Crystal & Space group & Case & Method & Result \\
\hline
sodium antimony disulfide & - & (001) surface slab, ca. 11 Å thick, outermost sodium exchanged for thallium & DFT (PBEsol) & ionisation energy 4.15 eV \\
Cs$_{2}$AuSb & No. 63 & neutral point defect V$_\text{Sb}$, 32-site supercell & MS-PBEl & M$_{tot}$ per cell 0.999 Bohr magnetons; maximum spin magnetic moment on a single atom 0.017 Bohr magnetons \\